{"compound": "one Pd atom on free-standing single-layer h-BN with a tetravacancy (one N and its three neighbours) having 6 H-terminated rim atoms, one H each", "system": "at the relaxed adatom position", "method": "r2SCAN+rVV10", "remark": "this method missed its lab check", "distance from the sheet's mid-plane [Å]": 1.96}